Computed values

At the MACE-MPA-0 (machine-learned potential) level, In₃GaPSb₃ [No. 38] shows a longitudinal speed of sound in a polycrystal of 3.656 km/s, a transverse speed of sound in a polycrystal of 1.912 km/s and an elastic Debye temperature of 200.0 K.